First-principles data

the gas-phase dissociative electron attachment e⁻ + Mo(SiH3)F5 → MoF5⁻ + SiH3 | B2GP-PLYP-D3(BJ)//ωB97X-D3(BJ) (remark: not checked against measurements) | thermochemical threshold energy at 0 K: -2.24 eV
GdScO3 in its perovskite form, (001) film, +1% epitaxial strain, P21/m phase, pseudocubic a ≤ b, monodomain, at constant strain and T = 0 K | DFT-LDA (remark: not checked against measurements) | lowest principal static permittivity: 21.1 | middle principal static permittivity: 25.4 | highest principal static permittivity: 27.6
interstitial O in amorphous In-Ga-Zn-O with an In:Ga:Zn atomic ratio of 3:1:1, peroxide-type site, coordination in charge state 0: O_a (Ga 1.97 Å, In 2.19 Å), O_b (Zn 2.01 Å, In 2.20 Å) | HISS (remark: a learned potential made the glass; not checked against measurements, and a related check on crystals missed; one site in one model) | transition level below conduction band (0/-2): 0.69 eV | transition level above valence band (0/-2): 2.21 eV
a free-standing (201) film of 7 cation layers cut from antipolar orthorhombic (Pbca) Hf0.5Zr0.5O2, indexed on a 10.0 × 5.2 × 5.1 Å cell, Hf and Zr in alternate planes, bare | one-shot HSE06 on r2SCAN+rVV10 orbitals and geometries (remark: not checked against measurements) | surface energy (mean of both faces): 1.50 J/m2 | energy relative to the bulk monoclinic (P21/c) phase: 555.6 meV per cation | energy of the crystal that it was cut from relative to the bulk monoclinic (P21/c) phase: 54.8 meV per cation
hydroxylated α-cristobalite SiO2(101) with 4.9 single silanols per nm², reaction O-BCl2* + NH3 → O-BCl(NH2)* + HCl (co-reactant's ligand exchange; following O-H* + BCl3 → O-BCl2* + HCl; the grafted B is bonded to one O of the surface), 1.63 nm² supercell | rev-vdW-DF2//r2SCAN+rVV10 (remark: not checked against measurements) | adsorption energy before reaction (negative if bound): -1.47 eV | reaction energy (from the separated reactants to the separated products, at the best site found): -0.45 eV
cubic scandium oxide in Ia-3, complex formed by F replacing O and an interstitial H atom (F_O–H_i), most stable geometry for each charge state | r²SCAN (remark: the pair may not be bound; not checked against measurements) | lowest principal value of the elastic dipole (positive if it expands the crystal) (charge +2, Fermi level at the valence band top): 3.1 eV | middle principal value of the elastic dipole (positive if it expands the crystal) (charge +2, Fermi level at the valence band top): 5.0 eV | highest principal value of the elastic dipole (positive if it expands the crystal) (charge +2, Fermi level at the valence band top): 7.3 eV
wurtzite GaN with Zn on 16.7% of the cation sites and Ti on 16.7% of the cation sites, (0001) film at -2% biaxial strain, one quasi-random Ga32Zn8Ti8N48 cell, single domain | DFT-LDA (remark: not checked against measurements) | piezoelectric constant e33: 0.65 C/m² | piezoelectric constant e31: -0.63 C/m² | piezoelectric constant e15: -0.34 C/m² | piezoelectric constant e31,f of a clamped film: -0.85 C/m²
amorphous InGaZnO4 of low density (5.24 g/cm³), O atom (bonded to 1 In, 1 Ga and 1 Zn; 2.59 Å from the defect) at an O vacancy holding one H (charge +1; as H on metal; the missing O was bonded to 1 Ga and 2 Zn; nearest metals Ga at 1.9 Å, Zn at 2.1 Å, Zn at 2.2 Å, Zn at 3.0 Å and Ga at 3.0 Å) | LAK on r2SCAN geometries (remark: such values missed their lab check; a learned potential made the glass; includes a lasting rearrangement of the glass) | quadrupole coupling C_Q of ¹⁷O: 4.42 MHz
gaseous NbEtF4, name: ethyltetrafluoroniobium | binary-encounter-Bethe (BEB) theory on Hartree-Fock orbitals with an ωB97M-V threshold (remark: not checked against measurements; Hartree-Fock's electronic state may differ from DFT's) | total electron-impact ionization cross section at 100 eV: 11.9 Å² | total electron-impact ionization cross section at 200 eV: 10.6 Å² | total electron-impact ionization cross section at 500 eV: 6.80 Å² | total electron-impact ionization cross section at 1000 eV: 4.29 Å²
bixbyite In2O3 in Ia-3, Fe on In's site, on the In site with 6 O neighbours at a mean 2.19 Å, net spin 4 μB at charge +1 and 5 μB at charge 0 | r²SCAN | mass-weighted displacement ΔQ between the charge states (+1/0): 2.10 amu^½ Å | largest displacement of an atom between the charge states (+1/0): 0.16 Å
monoclinic HfO2 in P21/c, interstitial Ag, net spin 0 μB at charge +1 and 1 μB at charge 0 | DD-r2SCAN (remark: one charge is never the lowest (negative U); the host also self-traps holes; such values missed their lab check) | emission width at 0 K (hole capture at charge 0): 0.53 eV
reaction CN* → C* + N* on Si-terminated tetragonal WSi2(112) | harmonic transition-state theory on optB88-vdW//rev-vdW-DF2 (remark: the same calculation in rev-vdW-DF2 missed its lab check on barriers; a much lower path may exist) | log10 of the forward rate constant in s⁻¹ (200 °C): -10.8 | log10 of the forward rate constant in s⁻¹ (300 °C): -6.9 | log10 of the forward rate constant in s⁻¹ (400 °C): -4.2
reaction Cu(dmap)* + H* → Cu* + Hdmap* on Al-terminated θ-CuAl2(001), Hdmap: 1-dimethylamino-2-propanol, dmap: 1-dimethylamino-2-propoxide | harmonic transition-state theory on rev-vdW-DF2 (remark: this method missed its lab check on barriers; the surface itself rearranges; the saddle is only one stage's, and another may be higher; DFT didn't follow the whole path) | log10 of the backward rate constant in s⁻¹ (300 °C, per site at unit coverages): 9.6
bare Ir(111) following iodine adsorption, 5.2 × 10¹⁴ cm⁻² I added, reaction HI(g) → I(surface) + 1/2 H2(g), 0.76 nm² supercell | r2SCAN+rVV10 (remark: this method missed its lab check) | mean reaction energy (from zero up to this coverage): -2.08 eV
gas-phase dissociation AlCl3(thf) → AlCl2(thf) + Cl, thf: tetrahydrofuran | r2SCAN-D4//ωB97X-D3(BJ) (remark: not checked against measurements) | bond dissociation energy at 0 K: 5.28 eV
Si-terminated C11b MoSi2(101) with a flat, clean surface, cut with its top layer 0.98 Å above the next (Si) layer, primitive surface cell | r²SCAN | relaxation of the top interlayer spacing (negative if it contracts): 19.5 %
β-Si3N4(0001) with 6.0 NH2 and 6.0 NH per nm², band of the bend of NH bonded to two Si (the highest in wavenumber of 3 such; one mode per cell) at the reacting site after the step Mo(CO)6 → Mo(CO)5* + CO, 1.5 nm² cell | r2SCAN+rVV10 (remark: such values missed their lab check in r2SCAN+rVV10; the product may have lower forms) | harmonic wavenumber: 1190 cm-1 | harmonic wavenumber with D in place of H: 1013 cm-1
amorphous In-Ga-Zn oxide (In:Ga:Zn = 1:3:2), O atom (bonded to 1 In, 2 Ga and 1 Zn at 1.89 to 2.39 Å), defect-free, quenched sample 4 | HSE06 on r2SCAN geometries (remark: such values missed their lab check; a learned potential made the glass) | quadrupole coupling C_Q of ¹⁷O: -1.91 MHz
Si-terminated bare CoSi2(111) surface (outermost trilayer Si-Co-Si), surface Si atom (bonded to 3 Co and 3 Si, and to N of the adsorbate; level with the adsorbate-free surface's top heavy atom) beside intact adsorbed HNMe2, areal coverage of 0.91 per square nanometer | r2SCAN ΔSCF on r2SCAN+rVV10 geometries (remark: its lab check passed, but had no case like this) | core-level Si 2p3/2 binding energy (from the Fermi level, calibrated to one measured line): 99.44 eV | core-level Si 2p3/2 binding-energy shift (relative to the substrate's own line): 0.05 eV | initial-state part of the Si 2p3/2 shift (relative to the substrate's own line): 0.10 eV | final-state (screening) part of the Si 2p3/2 shift (relative to the substrate's own line): -0.05 eV
elementary step Si(CH3)(OH)* + * → SiCH3* + OH* on Ru(0001) | r2SCAN+rVV10//rev-vdW-DF2 (remark: the same calculation in rev-vdW-DF2 missed its lab check) | activation barrier from the adsorbed reactant: 0.74 eV
amorphous oxide of Ga and Zn in the atomic ratio 1:2, O atom (bonded to 1 Ga and 2 Zn at 1.81 to 1.95 Å) (the higher in coupling of 2 such), non-defective cell, melt-quench realization 1 | HSE06 on r2SCAN geometries (remark: such values missed their lab check; a learned potential made the glass) | quadrupole coupling C_Q of ¹⁷O: 4.88 MHz
zinc-blende silicon carbide, interstitial Pt atom (Pt_i) | r²SCAN (remark: the spin is unsure; a lower state may be missing) | unpaired electrons (charge +2): 0.0 | unpaired electrons (charge +1): 1 | unpaired electrons (charge 0): 0.0 | local moment on the Pt atom (charge +1, in its PAW sphere): 0.14 μB
metal-insulator-metal stack (monoclinic HfO2(001), TaC(001) electrodes), C atom (bonded to 5 Ta at 2.16 to 2.31 Å; in the electrode's outer plane) in a stack | LAK ΔSCF on r2SCAN geometries (remark: atoms' shifts narrowly missed their lab check; one small model of the interface) | core-level C 1s binding energy (from the Fermi level, calibrated to one measured line): 282.31 eV | core-level C 1s binding-energy shift (relative to the mean line inside the electrode): -0.72 eV
defect pyrochlore BaCeO3, at zero stress | GGA-PBEsol (remark: not checked against measurements; the defect-pyrochlore cell's phonons weren't tested) | energy relative to the perovskite phase: 1023.6 meV per formula unit